PET-OMat-S (machine-learned potential) predicts that La2Zn6Pb3Si in P-6m2 (remark: doubtful: the cell and its end members may not have kept one structure) has a LaZn3Si2–LaZn3Pb2 mixing energy (P6/mmm endmembers as reference) of 31.61 meV per atom. PET-OMat-S (machine-learned potential) gives LaZn3PbSi in P63/mmc (remark: doubtful: the cell and its end members may not have kept one structure) a LaZn3Si2–LaZn3Pb2 mixing energy (P6/mmm endmembers as reference) of 82.79 meV per atom.